Calculated properties

When the (010) facet of Ga2LaSr [No. 11] (8.7 Å thin film) is calculated with HSE12s, the calculated band gap is 0.00 eV.
When a neutral Al-on-Zr antisite defect in AlPd9Zr2 [No. 123] (24-atom supercell, elemental reference states) is calculated with r2SCAN meta-GGA, the defect formation energy is 1.18 eV.
We ran DFT (PBEsol) on the (11-20) facet of CuAg3Co3 [No. 160] (6.7 Å thin film) and found that its work function is 4.37 eV.
When Zn4Pt4Sr3 [No. 217] is calculated with DFT (PBEsol), the Poisson's ratio (Hill average) is 0.370.
We ran DFT (PBEsol) on GaZn3La4 [No. 166] and found that its elastic constant C33 is 106.2 GPa, its elastic constant C44 is 23.42 GPa, its Poisson's ratio (Hill average) is 0.283, its longitudinal speed of sound in a polycrystal is 3.652 km/s, its transverse speed of sound in a polycrystal is 2.008 km/s and its elastic Debye temperature is 227.3 K.
We ran HSE06 hybrid DFT on NaO2Cl [No. 15] and found that its calculated band gap is 4.41 eV.
We ran HSE06 hybrid DFT on a neutral Te interstitial in Sn2Ge6Se7Te [Pm] (32-atom cell, from the pure elements) (remark: doubtful: it includes the strain energy of another functional's geometry) and found that its defect formation energy is 2.08 eV.
When a Bi substitutional on S in SnHgAg2S2Te2 [No. 5] (1 of 8 replaced) is calculated with HSE06 hybrid DFT, the calculated gap between filled and empty levels is 0.000 eV.